Calculated properties

amorphous In-Ga-Zn oxide (In:Ga:Zn = 3:1:2), O atom (neighbours Zn at 1.89 Å (which has 4 O), In at 2.06 Å (6 O), In at 2.11 Å (5 O)), defect-free, quenched sample 1, 1 eV broadening, energy scale calibrated to ZnO's measured peak; r²SCAN with half a core hole (remark: such values missed their lab check; a learned potential made the glass); O K-edge absorption onset at a cross section of 0.25 Mb: 531.05 eV; O K-edge XAS centroid (528–548 eV): 538.72 eV; energy of the 1st of 2 peaks in the oxygen K-edge X-ray absorption spectrum: 533.8 eV; O K-edge NEXAFS peak energy (2nd peak out of 2): 537.5 eV
HNMe2 adsorbed on fluorinated monoclinic ZrO2(-111), with 18.0 F per nm², not dissociated, surface concentration 0.75E14 cm-2; HSE06-D3//r²SCAN+rVV10 (remark: not checked against measurements; the surface is metastable, as it has a lower form; a bond of the surface opens); binding energy to the surface (negative if bound): -1.40 eV
clean RuAl(110) slab, Cl atom (in Cl2Si; bonded to Si) of reacted SiCl4 (split into Cl2Si (on Ru) and 2 × Cl (on Al and Ru)), adsorbate coverage of 1.00 per nm²; PBEsol ΔSCF on r²SCAN+rVV10 geometries (remark: its lab check passed, but had no case like this; other products may be lower); Cl 2p3/2 XPS peak position on a Fermi-referenced binding-energy scale calibrated with one measured line: 199.25 eV
ZrN in Fm-3m, No. 225, F at a vacancy trap on the Zr sublattice, F coordination: 3 Zr + 4 N, incl. E_f(V_Zr) vs. elemental Zr, F source: HF, H2 released; RPBE on rescaled r²SCAN geometries (remark: not checked against measurements); solution energy without ZPE correction: 4.06 eV; ΔE_sol (with r2SCAN ZPE correction): 4.03 eV
Ta(CH3)2* + H* -> Ta(CH3)* + CH4* step on the Al-terminated Al3Ta(110) slab; harmonic transition-state theory on optB88-vdW//rev-vdW-DF2 (remark: the same calculation in rev-vdW-DF2 missed its lab check on barriers); log10 of the reverse rate constant in s⁻¹ at 300 °C, per site at unit coverages: 3.6
amorphous InGaZnO4 of low density (5.53 g/cm³), O atom (bonded to 1 In and 2 Ga; 3.73 Å from the defect) at interstitial H (charge -1; as a hydroxyl; nearest metals Ga at 2.4 Å, Zn at 2.5 Å, Ga at 2.7 Å, In at 2.9 Å and Zn at 3.0 Å); DFT-r2SCAN (remark: not checked against measurements; a learned potential made the glass; metals trap two of the electrons, and in HSE06 such forms are almost never as stable as charge +1; includes a lasting rearrangement of the glass; without the cell's charged background, about 0.2 eV higher per unit of positive charge; with the core hole its sign may differ); initial-state contribution to the O 1s binding energy shift from the average over O atoms in the defect-free film: -0.34 eV; change in the atom's initial-state O 1s binding energy on introducing the defect: -0.28 eV
amorphous phase of In-Ga-Zn-O with 1:1:2 cation stoichiometry, Zn atom (bonded to 3 O and 1 H; to 4 O without the defect; 1.72 Å from the defect) at an O vacancy holding one H (charge +1; as H on metal; the missing O was bonded to 1 In, 1 Ga and 2 Zn; nearest metals Zn at 1.9 Å, Zn at 1.9 Å, In at 2.3 Å, Ga at 2.9 Å and Ga at 3.6 Å); DFT-r2SCAN (remark: not checked against measurements; a learned potential made the glass; without the cell's charged background, about 0.2 eV higher per unit of positive charge; with the core hole its sign may differ); initial-state contribution to the Zn 1s binding energy shift from the average over Zn atoms in the defect-free film: 0.49 eV; change in the atom's initial-state Zn 1s binding energy on introducing the defect: 0.54 eV
a-GaZnO (Ga:Zn = 1:5), Ga atom (bonded to 4 O at 1.77 to 1.93 Å), undefected host, quenched structure no. 2; r²SCAN with semicore states (remark: such values missed their lab check; a learned potential made the glass; the sign means little, as η is near 1); quadrupole interaction constant C_Q of the ⁷¹Ga nucleus: 30.8 MHz
amorphous In-Ga-Zn oxide (In:Ga:Zn = 5:1:3), O vacancy (charge +1; the missing O was bonded to 4 In; nearest metals In at 2.0 Å, In at 2.4 Å, In at 2.6 Å, In at 2.6 Å and Zn at 3.3 Å); DFT-r2SCAN (remark: not checked against measurements; a learned potential made the glass; it may ionize in a larger cell); rms EPR linewidth ΔB_rms (whole pattern, In, Ga and H hyperfine structure): 371.5 mT; rms EPR linewidth ΔB_rms (whole pattern, In, Ga and H hyperfine structure, top-contributing nucleus left out): 28.5 mT; spin PR (fraction of the ~170-atom supercell): 0.049
clean TiO2(110) (rutile), etch step CF3I(g) → CF3 (on 1 O and 1 Ti) + I (on 1 Ti) (CF3I breaking its C-I bond), 1.15 nm² slab cell; HSE06-D3(BJ)//r²SCAN+rVV10 (remark: not checked against measurements; sensitive to the slab's thickness); energy of adsorption before the reaction step (negative if bound): -0.74 eV; E(product) − E(separated reactants): -2.12 eV
non-crystalline Ga2O3, O atom (bonded to 3 Ga at 1.81 to 1.89 Å), undefected host, quenched structure no. 1; DFT-r2SCAN (remark: such values missed their lab check; a learned potential made the glass); C_Q (e²qQ/h) of ¹⁷O: 4.87 MHz; EFG asymmetry parameter η: 0.17
GaAs:Sn (F-43m, N_Sn = 6.9×10²⁰ cm⁻³, 3.12% of Ga sites), neutral dopants in a periodic supercell, undoped r2SCAN lattice parameters; DFT-r2SCAN (remark: rough, as the carriers share unlike valleys); average relative lattice constant change expected on relaxing the supercell: 0.449 %; fractional lattice constant change divided by dopant number density: 6.55 Å³
reaction Ru(EtCp)(dmpd)* → Ru(EtCp)* + dmpd* on Ru(0001) precovered with 7.5 O per nm², 1.59 nm² cell, dmpd: 2,4-dimethylpentadienyl; r²SCAN+rVV10//rev-vdW-DF2 (remark: the same calculation in rev-vdW-DF2 missed its lab check on clean surfaces' barriers; the path may rise further; only an estimate, as no saddle converged); reaction barrier measured from the adsorbed reactant: 2.42 eV; Ea,app (from the gas-phase reactant): 0.64 eV
tetragonal P42/nmc HfO2 with N occupying 6.25% of anion sites and compensating V_O on 3.12% of O sites, no external stress, supercell composition Hf32O58N4; DFT-r2SCAN (remark: not checked against measurements; the tetragonal cell is distorted, and is tetragonal only on average); average high-frequency dielectric constant ε∞: 4.88
butanal adsorbed on β-Si3N4(0001) with 6.0 NH2 and 6.0 NH per nm², not dissociated, surface concentration 0.67E14 cm-2; r²SCAN+rVV10 (remark: at best metastable, as a reacted form is lower in r2SCAN+rVV10); Q_Bader(adsorbate), net: -0.01 e; adsorbate-induced shift of the vacuum level: 0.07 eV
ferroelectric Pca21-phase ZrO2 with uncompensated V_O (4.69% of O sites), homogeneous switching, Pca2_1 → Pbcm → Pca2_1 with O crossing the cation planes, stress-free Zr32O61 cell; HSE06 on r²SCAN+rVV10 geometries; theoretical band gap (at the transition state): 2.46 eV
CuCl2 bulk in C2/m, etch reaction CuCl2(s) + 2 Hhfac(g) → Cu(hfac)2(g) + 2 HCl(g); RPBE//r²SCAN+rVV10 (remark: only r2SCAN+rVV10 has a lab check's verdict); overall reaction energy per atom removed: 0.53 eV
CH3CH2CH2C adsorbate on Mo3Si(110), Si-terminated; rev-vdW-DF2 (remark: this method missed its lab check); E_f (vs. CH4(g), H2(g)): 2.88 eV
2-atom tungsten cluster adsorbed on θ-TaN(0001) whose next N sites are all filled by NH; DFT-PBEsol (remark: an idealized termination; the same calculation in r2SCAN+rVV10 missed its lab check; reactions weren't searched for, so a lower one may exist); energy difference E(surface bonds broken) − E(lowest intact form): -1.89 eV
SiH2N(CH3)2 adsorbate on the Co/Si-terminated CoSi(100) facet; rev-vdW-DF2 (remark: this method missed its lab check); E_form using CH4, NH3, SiH4 and H2 gases as references: -0.47 eV
the gas-phase reaction [AlEt3]2 → 2 AlEt3; CCSD(T)//PBE0-D3(BJ); heat of dissociation at 298 K: 91.9 kJ mol⁻¹
amorphous SiO2 with 4.1 OH per nm², reaction O-H* + Mo(cht)(CO)3 → O-Mo(CO)3(cht·H)* (Mo(cht)(CO)3 = tricarbonyl(cycloheptatriene)molybdenum) at a full inhibitor layer of trimethoxy(propyl)silane (bound by Si(nPr)(OMe)3 + H* → SiC5H13O2* + CH4O; 2.8 per nm²), 1.45 nm² cell, gas at 10 Pa; transition-state theory on r²SCAN+rVV10 (remark: not checked against measurements; from a constrained structure, not a true saddle; one patch of a glass that a learned potential made; the final products' energy is unknown; the slab has a lower form; with estimated vibrations); log10 of the site-normalized net reaction rate in s⁻¹ at 150 °C, with competing channels neglected: -28.4; log10 of the site-normalized net reaction rate in s⁻¹ at 250 °C, with competing channels neglected: -23.3; log10 of the site-normalized net reaction rate in s⁻¹ at 350 °C, with competing channels neglected: -19.7
the gas-phase dissociative ionization e⁻ + ZrMeF3 → ZrMeF2⁺ + F + 2 e⁻; CCSD(T)//ωB97X-D3(BJ) (remark: not checked against measurements); 0 K thermochemical limit for the reaction: 14.21 eV
slab of Si(111) whose top-layer atoms are each capped with one H, etch step (*Si)GeF3 + H2O(g) → *SiH + GeF3(OH)(g) (H2O breaking the last Ge-Si back bond), A_cell = 1.15 nm²; HSE06-D3(BJ)//r²SCAN+rVV10 (remark: its k-points omit Γ, so the gap may be too wide); vacuum-referenced energy of the slab's lowest unoccupied state after reaction and desorption of any volatile product: -3.42 eV
Ag3 cluster on Ag(111), without surface reaction; DFT-PBEsol (remark: the same calculation in r2SCAN+rVV10 missed its lab check); energy of the heaped or upright form less the flat-lying form: 0.75 eV
tetragonal (P4mm) PbZr0.5Ti0.5O3(001) sandwiched between short-circuited Ag(001) electrodes, 17 cation planes thick, ending in (Zr,Ti)O2, ordered alloy, fcc Ag strained to fit the film, abrupt single-domain model; TASK on r²SCAN+rVV10 geometries (remark: the same calculation in r2SCAN+rVV10 missed its lab check; sensitive to the k-mesh; a band edge is near the Fermi level in r2SCAN+rVV10, so carriers may spill into the film; includes any change in the interface's bonding); electron barrier with polarization pointing away from the electrode minus that with it pointing toward the electrode: 1.77 eV
monoclinic HfO2, complex formed by interstitial H and O-site C, charge +3, at a 3-fold site of O, C1 symmetry, local vibrational mode: the highest of 5, mainly a stretch of C-H; HSE06 at r²SCAN's lattice; harmonic frequency: 3221 cm-1
bare Mo(110), reaction Mo(PhEt)2 → C16H19Mo* + H* (by C-H scission; Mo(PhEt)2 = bis(ethylbenzene)molybdenum) at a full inhibitor layer of butanethiol (bound by BuSH → C4H9S* + ½ H2; 5.9 per nm²), less one molecule per cell,, 1.54 nm² cell, gas at 10 Pa; transition-state theory on rev-vdW-DF2//r²SCAN+rVV10 (remark: not checked against measurements; an unconfirmed saddle; with estimated vibrations); Arrhenius activation energy of the reaction from the adsorbed state at 250 °C: 1.63 eV; log10 of the first-order rate constant for reaction of the adsorbed species, in s⁻¹, at 250 °C: -3.3; decadic logarithm of the reverse reaction rate constant, k in s⁻¹, at 250 °C: 6.9
amorphous phase of In-Ga-Zn-O with 3:1:1 cation stoichiometry, O atom (bonded to 3 In and 1 Ga; to 4 In without the defect; 3.76 Å from the defect) at interstitial H (charge -1; as a hydroxyl; nearest metals In at 2.7 Å, In at 2.8 Å, In at 2.9 Å, In at 3.0 Å and Zn at 3.1 Å); LAK on r²SCAN geometries (remark: such values missed their lab check; a learned potential made the glass; metals trap two of the electrons, and in HSE06 such forms are almost never as stable as charge +1; includes a lasting rearrangement of the glass); C_Q (e²qQ/h) of ¹⁷O: 4.59 MHz
N(CH3)3 on CoAl(110) with mixed Al/Co termination, slab cell with a surface area of 0.91 nm²; RPBE//rev-vdW-DF2 (remark: not checked against measurements); average adsorption energy per adsorbate at a coverage of 1.1 nm⁻² (negative if bound): -0.07 eV; average adsorption energy per adsorbate at a coverage of 2.2 nm⁻² (negative if bound): 0.23 eV
a free-standing (111) film of 5 cation layers cut from polar orthorhombic (Pca21) Hf0.5Zr0.5O2, polar axis c, Hf and Zr in alternate planes, with 4 × (O replaced by 2 F) on each face per 45 Å² cell; r²SCAN+rVV10 (remark: not checked against measurements); polar displacement at the film center normalized to the bulk value (along the bulk polar direction): 75 %; in-plane polar displacement of cations relative to anions at the film centre (magnitude): 0.221 Å; out-of-plane cation displacement relative to the anions at the slab centre (towards the positive face): 0.061 Å
potassium–germanium neutral-atom pair in isolation, collision treated classically, repulsive wall only, lowest state found, as a function of relative translational energy; scalar-relativistic Hartree-Fock (remark: not checked against measurements); momentum-transfer cross section at 100 eV: 3.92 Å²; momentum-transfer cross section at 300 eV: 2.21 Å²; momentum-transfer cross section at 1000 eV: 1.08 Å²; momentum-transfer cross section at 3000 eV: 0.531 Å²